{"formula": "atomic H adsorbed on Si-terminated CoSi2(111) precovered with 1.3 Co(Cp) per nm²", "case": "1.49 nm² cell", "xc": "rev-vdW-DF2", "d_min(H–Co), adsorbate H to surface Co [Å]": 1.61, "d_min(H–Si), adsorbate H to surface Si [Å]": 1.74}